Task: estimate the DFT-r2SCAN result for orthorhombic TiMnN2 (No. 33).
Answer: calculated band gap 1.44 eV

Task: estimate the DD-RSH-CAM with spin-orbit coupling result for trigonal Na6SeS5 (No. 157).
Answer: calculated band gap 2.77 eV